DFT results

Mg$_{5}$RhAg (P4/mmm)
functional: DFT-r2SCAN
unscreened Drude ħω_p: 6.18 eV
smallest eigenvalue of the unscreened plasma frequency tensor: 5.77 eV
first (lowest) plasmon energy: 10.82 eV
negative of the ratio of the real to the imaginary part of the permittivity at 633 nm: 1.1
solar absorptivity of the opaque material: 25 %
visible light transmittance of a 10 nm film: 35 %